HSE06 run on ordered ScTe0.5S0.5 (space group No. 194), (11-20) face, 3.8-Å-thick slab finished: density of states within about 0.4 eV of the Fermi level = 0.546 states/eV per atom
MACE-MPA-0 (machine-learned potential) run on RuSn3Pb5 intermetallic (space group No. 38) (remark: doubtful: the cell and its end members may not have kept one structure) finished: energy of mixing from RuSn8 and RuPb8 in the P-62m structure = 23.92 meV/atom
vdW-DF2 run on Y3Ni2AuIn3 intermetallic (space group No. 189), (10-10) face, 13.0-Å-thick slab finished: work function = 3.78 eV
PBEsol run on rubidium calcium hydride Rb2CaH4 (space group No. 139) finished: mean electron effective mass = 0.75 electron masses
LDA run on IrGa2 intermetallic (space group No. 189) finished: density of states within about 0.2 eV of the Fermi level = 0.342 states/eV per atom
PBEsol run on Ta6Mo3W2Co intermetallic (space group No. 71) finished: volume = 16.0 Å³ per atom
PBEsol run on Y3TaPt12 intermetallic (space group No. 123), V_Y^{0} (site 1 of 2), 32 atoms per supercell, pure elements as reference finished: formation energy = 5.90 eV
r2SCAN+rVV10 run on WPt2Ni2 intermetallic (space group No. 12), (001) face, 8.6-Å-thick slab finished: work function = 4.99 eV
rev-vdW-DF2 run on Mg4Rh3Ni (space group R-3m), Ca substituting for Mg (next to 3 Ni and 5 Rh), 1 in 16 finished: density of states within about 0.4 eV of the Fermi level = 0.690 states/eV per atom
PBEsol run on RuSn4 intermetallic (space group No. 68), (110) face, 8.2-Å-thick slab finished: work function = 4.39 eV
r2SCAN run on AuAgIn intermetallic (space group No. 156), Pb_In (site 4 of 4), on 1 of 16 sublattice sites finished: density of states within about 0.4 eV of the Fermi level = 0.277 states/eV per atom
HSE06 run on strontium magnesium palladium silicide Sr2MgPd4Si3 (space group No. 115), Mg_Si^{0} (5-fold site), 40 atoms per supercell, pure elements as reference (remark: doubtful: it includes the strain energy of another functional's geometry) finished: formation energy = 0.22 eV
PBEsol run on manganese chromium tantalum oxide MnCr2TaO8 (space group No. 65) (remark: not the ground state; without LO-TO splitting) finished: highest zone-center phonon frequency = 810 cm⁻¹
HSE06 run on lanthanum nickel copper silicide LaNiCuSi2 (space group No. 129), (100) face, 8.2-Å-thick slab (remark: doubtful: it includes the strain energy of another functional's geometry) finished: surface energy = 1.55 J/m²
vdW-DF3-opt2 run on Y3AsS2 (space group No. 71), B_i^{0}, 30-atom simulation cell finished: density of states within about 0.4 eV of the Fermi level = 0.366 states/eV per atom
HSE06+D3(BJ) run on tantalum vanadium telluride TaV3Te8 (space group No. 187), Vac_Te^{0} (site 2 of 4), 36 atoms per supercell, pure elements as reference (remark: doubtful: it includes the strain energy of another functional's geometry) finished: formation energy = 2.05 eV
mBEEF run on MgPd2As (space group Cmcm), (001) surface, 10.8 Å film finished: density of states within about 0.2 eV of the Fermi level = 0.479 states/eV per atom
mBEEF run on ordered AlP0.6As0.4 (space group No. 8) (remark: doubtful) finished: mean electron effective mass = 0.34 electron masses
HSE06 run on monocalcium dialuminate (space group No. 15) finished: calculated widest gap near the Fermi level = 5.818 eV, calculated gap between filled and empty levels = 5.818 eV
HSE06 run on zirconium titanium carbide Zr5TiC6 (space group No. 12), (100) face, 13.8-Å-thick slab (remark: doubtful: it includes the strain energy of another functional's geometry) finished: surface energy = 1.63 J/m²
GAM run on cobalt vanadium sulfide CoVS3 (space group No. 11), (100) face, 5.8-Å-thick slab finished: work function = 5.62 eV
HSE06 run on Ir5Co4 intermetallic (space group No. 139), (100) face, 7.8-Å-thick slab (remark: not the ground state; doubtful: the cells may be in different spin or electronic states, so their differences needn't come from the stated change) finished: net magnetic moment = 1.32 μB per atom
HSE06 run on TiV2Si6 (space group C222), Fe substituting for V, 1 in 8 finished: density of states within about 0.4 eV of the Fermi level = 0.267 states/eV per atom
DD-r2SCANH run on Ba2P7Br (space group P21/m) finished: calculated widest gap near the Fermi level = 2.685 eV, calculated gap between filled and empty levels = 2.685 eV